At the HISS level, Cl on O's site in amorphous In-Zn oxide (In:Zn = 5:1) (at an O site originally bonded to Zn at 1.90 Å, In at 2.09 Å, In at 2.22 Å) (remark: a learned potential made the glass; not checked against measurements; one site in one model) shows a reaction energy of filling the O vacancy (negative if favourable) (from ½Cl2, charge 0 when empty and +1 when filled, Fermi level at the conduction band minimum) of -4.06 eV and a reaction energy of filling the O vacancy (negative if favourable) (from ½Cl2, charge +2 when empty and +1 when filled, Fermi level at the conduction band minimum) of -1.27 eV.